Computed values

r²SCAN run on KLiRuF6 (P312), 99Ru Mössbauer spectrum finished: isomer shift against Ru metal (Ru) = -0.33 mm/s, quadrupole coupling (Ru) = -1.96 mm/s, field gradient Vzz (Ru) = -25.3 ×10²¹ V/m², field gradient's asymmetry (Ru) = 0.00
r²SCAN run on La-Ru-Rh compound La₈RuRh₅ (I4̄, tetragonal), Mössbauer signal from 99Ru nuclei finished: isomer shift against Ru metal (Ru) = 0.18 mm/s, quadrupole coupling (Ru) = -0.82 mm/s, field gradient Vzz (Ru) = -10.6 ×10²¹ V/m², field gradient's asymmetry (Ru) = 0.00
r²SCAN run on potassium sodium ruthenium oxide K₃NaRu₂O₈ (C2/c, monoclinic), Mössbauer signal from 99Ru nuclei finished: isomer shift against Ru metal (Ru) = 0.45 mm/s, quadrupole coupling (Ru) = 0.17 mm/s, field gradient Vzz (Ru) = 2.26 ×10²¹ V/m², field gradient's asymmetry (Ru) = 0.86
r²SCAN run on barium ruthenium iridium oxide Ba₄RuIr₂O₁₀ (Cmc2₁, orthorhombic), Mössbauer signal from 99Ru nuclei finished: isomer shift against Ru metal (Ru) = -0.16 mm/s, quadrupole coupling (Ru) = -0.14 mm/s, field gradient Vzz (Ru) = -1.75 ×10²¹ V/m², field gradient's asymmetry (Ru) = 0.22
r²SCAN run on Sc-Ru-Pt-Zn compound ScRuPtZn (Pmmm, orthorhombic), Mössbauer signal from 99Ru nuclei finished: isomer shift against Ru metal (Ru) = -0.46 mm/s, quadrupole coupling (Ru) = -0.44 mm/s, field gradient Vzz (Ru) = -5.65 ×10²¹ V/m², field gradient's asymmetry (Ru) = 0.30
r²SCAN run on gadolinium ruthenium phosphide GdRu₂P₂ (I4/mmm, tetragonal), Mössbauer signal from 99Ru nuclei finished: isomer shift against Ru metal (Ru) = -0.44 mm/s, quadrupole coupling (Ru) = 0.04 mm/s, field gradient Vzz (Ru) = 0.49 ×10²¹ V/m², field gradient's asymmetry (Ru) = 0.00
r²SCAN run on V-W-Ru compound VWRu₂ (P4/mmm, tetragonal), Mössbauer signal from 99Ru nuclei finished: isomer shift against Ru metal (Ru) = 0.06 mm/s, quadrupole coupling (Ru) = -0.09 mm/s, field gradient Vzz (Ru) = -1.22 ×10²¹ V/m², field gradient's asymmetry (Ru) = 0.00
r²SCAN run on MgRu2Ga2 (P4/mbm), 99Ru Mössbauer spectrum finished: isomer shift against Ru metal (Ru) = -0.62 mm/s, quadrupole coupling (Ru) = 0.16 mm/s, field gradient Vzz (Ru) = 2.02 ×10²¹ V/m², field gradient's asymmetry (Ru) = 0.77
r²SCAN run on Ru2FeSi (P4/mmm), 99Ru Mössbauer spectrum finished: isomer shift against Ru metal (Ru) = -0.34 mm/s, quadrupole coupling (Ru) = 0.00 mm/s, field gradient Vzz (Ru) = 0.045 ×10²¹ V/m², field gradient's asymmetry (Ru) = 0.00
r²SCAN run on barium copper ruthenium oxide BaCuRuO₅ (C2/c, monoclinic), Mössbauer signal from 99Ru nuclei finished: isomer shift against Ru metal (Ru) = 0.24 mm/s, quadrupole coupling (Ru) = 0.49 mm/s, field gradient Vzz (Ru) = 6.34 ×10²¹ V/m², field gradient's asymmetry (Ru) = 0.54
r²SCAN run on Ru-Al compound RuAl₅ (P6̄2m, hexagonal), Mössbauer signal from 99Ru nuclei finished: isomer shift against Ru metal (Ru) = -0.43 mm/s, quadrupole coupling (Ru) = -0.03 mm/s, field gradient Vzz (Ru) = -0.44 ×10²¹ V/m², field gradient's asymmetry (Ru) = 0.00
r²SCAN run on SrNiRuB2 (I-4m2), 99Ru Mössbauer spectrum finished: isomer shift against Ru metal (Ru) = 0.00 mm/s, quadrupole coupling (Ru) = 0.73 mm/s, field gradient Vzz (Ru) = 9.47 ×10²¹ V/m², field gradient's asymmetry (Ru) = 0.00
r²SCAN run on Zr-Ru-Pd-Ga compound ZrRuPdGa (I4̄m2, tetragonal), Mössbauer signal from 99Ru nuclei finished: isomer shift against Ru metal (Ru) = -0.39 mm/s, quadrupole coupling (Ru) = 0.17 mm/s, field gradient Vzz (Ru) = 2.25 ×10²¹ V/m², field gradient's asymmetry (Ru) = 0.00
r2SCAN+rVV10 run on RuI₂Br (Amm2, orthorhombic), Mössbauer signal from 99Ru nuclei finished: isomer shift against Ru metal (Ru) = -0.69 mm/s, quadrupole coupling (Ru) = 1.13 mm/s, field gradient Vzz (Ru) = 14.6 ×10²¹ V/m², field gradient's asymmetry (Ru) = 0.09
r²SCAN run on Th-Ru-Sn compound Th₆RuSn₂ (P6̄2m, hexagonal), Mössbauer signal from 99Ru nuclei finished: isomer shift against Ru metal (Ru) = 0.13 mm/s, quadrupole coupling (Ru) = 0.54 mm/s, field gradient Vzz (Ru) = 6.93 ×10²¹ V/m², field gradient's asymmetry (Ru) = 0.00
r²SCAN run on KRuIO₆ (P312, trigonal), Mössbauer signal from 99Ru nuclei finished: isomer shift against Ru metal (Ru) = -0.20 mm/s, quadrupole coupling (Ru) = -1.14 mm/s, field gradient Vzz (Ru) = -14.7 ×10²¹ V/m², field gradient's asymmetry (Ru) = 0.00
r²SCAN run on Ti-Mn-Ru-Ir compound TiMnRuIr (F4̄3m, cubic), Mössbauer signal from 99Ru nuclei finished: isomer shift against Ru metal (Ru) = -0.20 mm/s, quadrupole coupling (Ru) = 0.12 mm/s, field gradient Vzz (Ru) = 1.51 ×10²¹ V/m², field gradient's asymmetry (Ru) = 0.00
r²SCAN run on Y-Ru-In compound Y₃RuIn₂ (Cmmm, orthorhombic), Mössbauer signal from 99Ru nuclei finished: isomer shift against Ru metal (Ru) = -0.14 mm/s, quadrupole coupling (Ru) = -0.08 mm/s, field gradient Vzz (Ru) = -1.05 ×10²¹ V/m², field gradient's asymmetry (Ru) = 0.53
r²SCAN run on gadolinium ruthenium iridium boride Gd₂Ru₂Ir₃B₄ (Fmmm, orthorhombic), Mössbauer signal from 99Ru nuclei finished: isomer shift against Ru metal (Ru) = -0.30 mm/s, quadrupole coupling (Ru) = 0.42 mm/s, field gradient Vzz (Ru) = 5.42 ×10²¹ V/m², field gradient's asymmetry (Ru) = 0.55
r²SCAN run on Sc-Ru-Zn-Ga compound ScRu₄ZnGa₂ (P4/mmm, tetragonal), Mössbauer signal from 99Ru nuclei finished: isomer shift against Ru metal (Ru) = -0.50 mm/s, quadrupole coupling (Ru) = -0.24 mm/s, field gradient Vzz (Ru) = -3.11 ×10²¹ V/m², field gradient's asymmetry (Ru) = 0.46
r²SCAN run on V-Ru-Rh compound V₆RuRh (Cmmm, orthorhombic), Mössbauer signal from 99Ru nuclei finished: isomer shift against Ru metal (Ru) = 0.25 mm/s, quadrupole coupling (Ru) = 0.79 mm/s, field gradient Vzz (Ru) = 10.2 ×10²¹ V/m², field gradient's asymmetry (Ru) = 0.04
r²SCAN run on Sc-Mg-Ru compound ScMg₂Ru (P4mm, tetragonal), Mössbauer signal from 99Ru nuclei finished: isomer shift against Ru metal (Ru) = -0.24 mm/s, quadrupole coupling (Ru) = 0.62 mm/s, field gradient Vzz (Ru) = 7.97 ×10²¹ V/m², field gradient's asymmetry (Ru) = 0.00
r²SCAN run on potassium yttrium ruthenium hydride KYRuH₆ (F4̄3m, cubic), Mössbauer signal from 99Ru nuclei finished: isomer shift against Ru metal (Ru) = -0.13 mm/s, quadrupole coupling (Ru) = 0.00 mm/s
r²SCAN run on filled skutterudite PrRu₄P₁₂, Mössbauer signal from 99Ru nuclei finished: isomer shift against Ru metal (Ru) = -0.21 mm/s, quadrupole coupling (Ru) = 0.59 mm/s, field gradient Vzz (Ru) = 7.58 ×10²¹ V/m², field gradient's asymmetry (Ru) = 0.00